When Cl at the Σ3 (112)[1-10] symmetric tilt grain boundary in fcc Cu (substituting for Cu, 1.6 solute atoms per nm²) is calculated with PBEsol + Landauer transport (remark: the same calculation in r2SCAN missed its lab check on pure metals' clean boundaries; may not be converged), the specific resistance added to the clean boundary's is 0.243 fΩ m², the specific resistance is 0.347 fΩ m², the mean electron reflection probability is 28.1 % and the Landauer conductance per area is 0.8100 ×10¹⁵ S/m².
When interstitial O in a bcc Mo Σ27 (1 -4 1)/(-11 -4 5) asymmetric GB with 35.4° misorientation (site ranked 55 of 87 by stability with a machine-learned interatomic potential (1 = most stable), 0.79 solute atoms/nm²) is calculated with r2SCAN + Landauer transport (remark: this method missed its lab check on pure metals' clean boundaries; the solute changed the boundary's structure), the specific resistance added to the clean boundary's is 0.063 fΩ m², the specific resistance is 1.01 fΩ m², the mean electron reflection probability (incident from the (1 -4 1) grain) is 55.5 %, the mean electron reflection probability (incident from the (-11 -4 5) grain) is 54.8 % and the Landauer conductance per area is 0.5471 ×10¹⁵ S/m².